Ba8 Bi5 Br1 in I-4, tetragonal by r2SCAN+rVV10 -> E_above_hull 5 meV atom⁻¹, cohesive energy 3.66 eV atom⁻¹, ρ 6.27 g cm⁻³, formation enthalpy with spin-orbit coupling -1.355 eV atom⁻¹